1. P63/mmc BN(0001) on Pnma ScAlO3(110): r²SCAN+rVV10 work of separation 0.426 J/m², shortest film–substrate distance 2.54 Å, interface dipole Δ -0.321 eV
2. LiO (10$\bar{1}$0) on a LiF (100) substrate: r²SCAN+rVV10 work of separation 0.358 J/m², shortest film–substrate distance 1.93 Å, interface dipole Δ -0.0472 eV
3. AgI (110) on a ScAuSn (110) substrate: r²SCAN+rVV10 work of separation 1.25 J/m², shortest film–substrate distance 2.75 Å, interface dipole Δ 0.161 eV
4. Y$_{5}$Si$_{3}$ (0001) on a Mn$_{2}$Au (110) substrate: r²SCAN+rVV10 work of separation 2.35 J/m², shortest film–substrate distance 2.51 Å, work function difference (film minus the substrate) -1.12 eV